LaPdO3(010) (space group Pnma), outermost layer LaO, subsurface O and, on the other side, outermost layer O, subsurface Pd; r2SCAN; surface energy averaged over both terminations 1.50 J/m²; tensile surface stress averaged over both faces and all in-plane directions 3.1 N/m
BaBiO(BO3) (space group Pnma), neutral point defect V_Bi, Bi-rich; r2SCAN; E_form 5.54 eV